Au3Zn (No. 123) by PBEsol => E_f -0.12 eV/atom
Li2Ga2S3Se (R3m) by r2SCAN+D3(BJ) => E_f -0.62 eV/atom
SrMg2InSn (No. 107) by LDA => calculated band gap 0.00 eV
BaLu2O4 (Cmcm) by PBEsol => E_f -3.32 eV/atom